{"formula": "o-HfO2", "sg": "Pca21", "case": "(C_O–V_O) defect complex, charge +1, spin 1/2, on the O site with 4 Hf at a mean 2.18 Å and the O site with 4 Hf at a mean 2.18 Å, about C1 symmetry, nucleus: Hf with 6 O at 2.06 to 2.25 Å and 1 C at 2.32 Å, 2.32 Å from the atom with the most spin", "xc": "r2SCAN on HSE06 geometries", "remark": "this charge is never the stable one; the electron may be partly the host's own", "net spin on the atom (in its Voronoi cell) [electrons]": 0.042}
{"formula": "4H-CSi", "case": "Cl-for-C substitution neighboring a vanadium-for-Si substitution, 4H polytype, charge +2, spin 1, on the quasi-cubic site of C and the quasi-cubic site of Si, about C3v symmetry, nucleus: Si with 4 C at 1.89 to 1.96 Å, 4.37 Å from the atom with the most spin", "xc": "hybrid DFT (HSE06)", "net spin on the atom (in its Voronoi cell) [electrons]": -0.003, "net s spin on the atom (in its PAW sphere) [electrons]": -0.001, "net p spin on the atom (in its PAW sphere) [electrons]": -0.003}